First-principles data

crystal, space group, case, method, As displacement from the ideal lattice site [Å]
alpha-Ga2O3, R-3c, "As substituting for O, q = +5, off-site relaxation to a geometry resembling As_i + neighboring vacancy", r2SCAN, 1.13